GaSbSe2Te (R3m), 2D sheet, 3 monolayers | PBE+D3(BJ) | cleavage energy Ecl 0.51 J m⁻²
β-ZrSi (Cmcm), neutral N interstitial, 24-atom cell, Zr-rich | SevenNet-l3i5 (machine-learned potential) | defect formation enthalpy ΔHf -0.26 eV
Al5As12Ga4In3 (P1) | PET-OMat-S (machine-learned potential) | formation energy from the elements -0.35 eV/atom
GeHfN8Si2Zr2 (Pm) | GGA-PBEsol (remark: doubtful: it includes the strain energy of another functional's geometry) | formation energy from the elements -1.24 eV/atom